Simulation summary

compound  symmetry  case  theory  formation energy per atom [eV atom⁻¹]
LaY₂W₂N₇  Cmc2₁, No. 36  -  DFT (r2SCAN)  -1.31
RbLa₃Hf₄Sb₂Te₂O₂₄  P1, No. 1  -  DFT (r2SCAN)  -2.73
CaGe4  P-3m1  -  DFT (r2SCAN)  -0.28
LaNi₃Al₂  P4/nmm, No. 129  -  DFT (r2SCAN)  -0.40
Hf₂₁C₁₅Bi₁₂O  P31m, No. 157  no spin  DFT (r2SCAN)  -0.88
zircon-type YVO₄  -  -  DFT (r2SCAN)  -3.30
Zr₂Ta₄Ni₆Al  R3̄m, No. 166  -  DFT (r2SCAN)  -0.37
RbAg₂Se₂  P4/mmm, No. 123  -  DFT (PBEsol)  -0.43
Si₆P₂S₉  C2, No. 5  -  HSEsol  -0.58
ZrTaN  P4/mmm, No. 123  -  DFT (r2SCAN)  -1.29
Ba₂PtTiO₆  Fm3̄m, No. 225  -  r2SCAN+rVV10  -2.64
CaY2HfTe6  C2/m  -  r2SCAN+rVV10  -1.48